Simulation summary

- Ga2PAs(11-20) slab [P3m1, trigonal], 3.9 Å thick layer: revPBE surface energy σ 0.37 J/m^2
- GaAl3Sb4(11-20) slab [R3m, rhombohedral], 8.8 Å thick layer: LDA (remark: doubtful: it includes the strain energy of another functional's geometry) surface energy σ 0.70 J/m^2
- Ti3CN2(10-10) slab [P-3m1, trigonal], 7.8 Å thick layer: PET-OMAD-S (machine-learned potential) surface energy σ 3.52 J/m^2
- delta′-Ti2N(001) slab, 6.6 Å thick layer: GGA-PBEsol surface energy σ 2.13 J/m^2